Calculated properties

## HfSc2K2S6 in C2/m
r2SCAN shifted to the HSE06 gap results
refractive index in the long-wavelength limit: 2.29
electronic part of the relative permittivity (ε_el): 5.24
589 nm refractive index: 2.44
optical anisotropy Δn in the long-wavelength limit: 0.208
589 nm birefringence: 0.286
Abbe no.: 10

## Sn2Ir2La in P4/nmm
r²SCAN results
atomic volume: 21.9 Å^3/atom

## InPd2La5 in I4/mcm
r²SCAN results
In quadrupolar coupling constant C_Q (absolute value): 48.8 MHz
highest NQR transition frequency for In: 8.13 MHz

## SrLiBO3 in P21/c
r²SCAN results
bulk modulus: 56.6 GPa

## C13H15F5OZn in P-1
r2SCAN+rVV10 results
O quadrupolar coupling constant C_Q (absolute value): 8.54 MHz
highest NQR transition frequency for O: 2.39 MHz

## TaK2Cl6 in I4/mmm
r2SCAN+rVV10 results
theoretical band-gap energy: 0.40 eV

## Ga2PtPdTi2 in P-6m2
r²SCAN results
bulk modulus B_0: 160 GPa

## Au2Ag in Pnma
r²SCAN results
number of electrons in occupied 4d states per Ag atom: 9.9
centre of gravity of the occupied Ag 4d states with respect to the Fermi energy: -4.59 eV
number of electrons in occupied 5d states per Au atom: 9.8
centre of gravity of the occupied Au 5d states with respect to the Fermi energy: -4.28 eV

## Pt2Rh2Mo3 in P-1
r²SCAN results
number of electrons in occupied 4d states per Mo atom: 5.1
centre of gravity of the occupied Mo 4d states with respect to the Fermi energy: -2.83 eV
number of electrons in occupied 4d states per Rh atom: 8.2
centre of gravity of the occupied Rh 4d states with respect to the Fermi energy: -3.05 eV
number of electrons in occupied 5d states per Pt atom: 8.8
centre of gravity of the occupied Pt 5d states with respect to the Fermi energy: -4.23 eV

## Ta3Cr8Al in P3m1
r²SCAN results
theoretical band-gap energy (incl. SOC): 0.00 eV

## La2Ir4SbAs3 in P-4m2
r²SCAN results
CIELAB lightness: 73
a* (CIELAB colour): 0.00
CIELAB yellow-blue coordinate b*: 4
chroma C*: 4

## Ga4MnZnS8 in P-4
r²SCAN results
stiffness coefficient c11: 68.5 GPa
stiffness coefficient c12: 32.4 GPa
stiffness coefficient c13: 38.8 GPa
stiffness coefficient c33: 74.9 GPa
stiffness coefficient c44: 40.3 GPa
stiffness coefficient c66: 37.1 GPa

## ZnCu3 in Pm-3m
r²SCAN results
theoretical band-gap energy: 0.00 eV

## C18H16MnN5O4 in P-1
r2SCAN+rVV10 results
stiffness coefficient c45: 3.9 GPa
stiffness coefficient c46: -2.0 GPa
stiffness coefficient c56: -0.8 GPa

## Mn2Te2S in R-3m
r2SCAN+rVV10 results
μ_0M_s: 0.81 T
P(E_F): 87 %

## Sc2In3 in P4/m
r²SCAN results
main component V_zz of the EFG tensor at Sc: -1.19 ×10²¹ V/m²
EFG asymmetry parameter η at the Sc site: 0.07
Sc quadrupolar coupling constant C_Q (absolute value): 6.31 MHz
highest NQR transition frequency for Sc: 1.35 MHz

## Cu2TlBr2Cl in Cmcm
r2SCAN+rVV10 shifted to the HSE06 gap results
optical absorption edge at 1 μm⁻¹ (direct transitions only): 3.53 eV
theoretical excess of the optical onset over the energy gap: 0.28 eV
optical absorption edge at 10 μm⁻¹ (direct transitions only): 3.91 eV
α_dir(589 nm): 0.00 per μm
ideal PCE at 0.5 μm absorber thickness (direct transitions only): 1.1 %

## PdCu4Al2 in I4/mmm
r²SCAN results
imaginary dielectric function ε_2 (interband only) at 0.5 eV: 54
imaginary dielectric function ε_2 (interband only) at 0.75 eV: 57
imaginary dielectric function ε_2 (interband only) at 1 eV: 29
imaginary dielectric function ε_2 (interband only) at 1.25 eV: 15
imaginary dielectric function ε_2 (interband only) at 1.5 eV: 10
imaginary dielectric function ε_2 (interband only) at 2 eV: 6.1

## ZrGa2Ba3O8 in P-3m1
r²SCAN results
bulk modulus B_0: 105 GPa

## Os2DyK3O9 in P-3m1
r²SCAN results
Drude plasma energy ħΩ_p: 2.75 eV
root-mean-square Fermi velocity: 3.71 ×10⁵ m/s
product of resistivity and mean free path: 24.7 ×10⁻¹⁶ Ω m²
lowest Drude plasma frequency: 1.06 eV
highest plasma frequency ω_p in any direction: 3.29 eV
ρλ along the most favorable axis: 17.4 ×10⁻¹⁶ Ω m²

## La3SbPO in P21/m
r2SCAN+rVV10 results
main component V_zz of the EFG tensor at O: 0.35 ×10²¹ V/m²
EFG asymmetry parameter η at the O site: 0.41
O quadrupolar coupling constant C_Q (absolute value): 0.216 MHz
highest NQR transition frequency for O: 0.063 MHz

## Cu2NpCl6 in P21/c
r2SCAN+rVV10 results
m*_DOS (electrons): 16 mₑ
300 K effective density of conduction-band states N_C: 1.6e+21 cm⁻³
spacing of the two lowest conduction bands in the spin channel of the CBM: 0.00 eV
energy of the opposite-spin conduction band minimum above the CBM: 0.61 eV
effective mass of a hole (m*_h): 8.8 mₑ
DOS effective mass m*_DOS (holes): 9.2 mₑ

## TiY2Rb2Se6 in C2/m
r2SCAN+rVV10 results
average partial charge on rubidium by Bader partitioning: 0.81 e
average partial charge on yttrium by Bader partitioning: 1.95 e
average partial charge on titanium by Bader partitioning: 1.80 e
average partial charge on selenium by Bader partitioning: -1.22 e

## CuCa4P3 in P63/mmc
r²SCAN results
effective mass of holes in the a–b plane: 0.32 mₑ

## MnGa2I6Cl2 in C2/m
HSE results
largest sphere-integrated Mn moment magnitude: 4.52 μB

## AlMo2V in P42/mmc
r²SCAN results
average partial charge on vanadium by Bader partitioning: 0.51 e
average partial charge on molybdenum by Bader partitioning: -0.65 e
average partial charge on aluminum by Bader partitioning: 0.79 e

## Nb7B6C3 in Cmmm
r²SCAN results
CIELAB lightness: 82
a* (CIELAB colour): -4
CIELAB yellow-blue coordinate b*: 1
chroma C*: 4

## Sn2InSe3 in I4/mmm
r2SCAN+rVV10 results
number of electrons in occupied 4p states per Se atom: 4.5
centre of gravity of the occupied Se 4p states with respect to the Fermi energy: -3.61 eV

## VOHCl in R3m
r2SCAN+U+rVV10 results
main component V_zz of the EFG tensor at V: 0.63 ×10²¹ V/m²
EFG asymmetry parameter η at the V site: 0.44
V quadrupolar coupling constant C_Q (absolute value): 0.791 MHz
highest NQR transition frequency for V: 0.166 MHz
main component V_zz of the EFG tensor at O: 10.7 ×10²¹ V/m²
EFG asymmetry parameter η at the O site: 0.02

## Ga4Ti2La in I4/mmm
r²SCAN results
E_form: -0.55 eV atom⁻¹

## ordered Pd3Ga0.75Al0.25 in P4/mmm
r²SCAN results
minimum palladium–aluminum bond distance d_min: 2.73 angstrom
nearest-neighbour spacing d(Pd–Pd): 2.73 angstrom
minimum palladium–gallium bond distance d_min: 2.74 angstrom

## InAuLaCa in F-43m, 197Au Mössbauer spectrum
r²SCAN results
electric quadrupole splitting at the gold nucleus: 0.00 mm/s